Calculated properties

amorphous SiO2 with a methylated surface, used as a model of SiOCH, having 2.8 Si-CH3 and 1.4 OH per square nanometer, RuO4 adsorbed on a full inhibitor layer of 1,3-dimethylimidazol-2-ylidene (bound by IMe + H* → C5H9N2*; 0.7 per nm²), 1.45 nm² cell, gas at 10 Pa by transition-state theory on optB88-vdW//r²SCAN+rVV10 (remark: not checked against measurements; one patch of a glass that a learned potential made; the slab may have a lower form; with estimated vibrations) → log10 of the equilibrium fractional coverage by the intact molecule, ignoring reactions (250 °C) -7.2
clean Ru(0001) surface, tetrakis(dimethylamido)hafnium adsorbed on a full inhibitor layer of isopropanol (bound by iPrOH → C3H7O* + ½ H2; 3.8 per nm²), less one molecule per cell,, 1.57 nm² cell, gas at 10 Pa by transition-state theory on r²SCAN+rVV10 (remark: not checked against measurements; it binds more strongly between the inhibitors; rates may be too high at low temperature; the inhibitors move aside, over an unknown barrier; with estimated vibrations) → log10 of the equilibrium fractional coverage by the intact molecule, ignoring reactions (250 °C) -7.3